First-principles data

* Si0.5Ge0.5(100)-(2×1), with one H on each dimer atom, Ti atom (in Cl3Ti; bonded to 3 Cl, and to Si of the surface) of the adsorbed product of the step Si-H* + TiCl4 → Si-TiCl3* + HCl, coverage 0.82 per nm²: r²SCAN on r²SCAN+rVV10 geometries (remark: one random arrangement of the alloy; the product may have lower forms) Bader effective charge of titanium in the ground state 1.75 e
* clean (111) surface of rhodium, Ti atom (in I3Ti; bonded to 3 I, and to 4 Rh of the surface) of reacted TiI4 (split into I3Ti (on Rh) and I (on Rh)), adsorbed at a surface density of 1.01 × 10¹⁴ per cm²: r²SCAN on r²SCAN+rVV10 geometries (remark: other products may be lower) Bader effective charge of titanium in the ground state 1.41 e, q_Bader(Ti) with the core hole (hole charge included) 1.07 e, adsorbate Bader electron gain in the core-hole state (overstates charge transfer) 1.22
* bare anatase TiO2(101), surface Ti atom (bonded to 5 O, and to O of the adsorbate; 0.7 Å below the adsorbate-free surface's top heavy atom) beside intact adsorbed H2O, coverage 0.86 per nm²: r²SCAN on r²SCAN+rVV10 geometries Bader effective charge of titanium in the ground state 2.30 e, q_Bader(Ti) with the core hole (hole charge included) 2.10 e
* clean C54-TiSi₂(001), surface Ti atom (bonded to 8 Si, and to N of the adsorbate; 0.1 Å above the adsorbate-free surface's top heavy atom; one of 2 alike) beside reacted TiCp(NMe2)3 (split into C6H18N3Ti (on Si and Ti) and C5H5 (on Ti)), adsorbed at a surface density of 0.64 × 10¹⁴ per cm²: r²SCAN on r²SCAN+rVV10 geometries (remark: the thin slab distorts; the surface is metastable, as it has a lower form; other products may be lower) Bader effective charge of titanium in the ground state 1.39 e, q_Bader(Ti) with the core hole (hole charge included) 0.98 e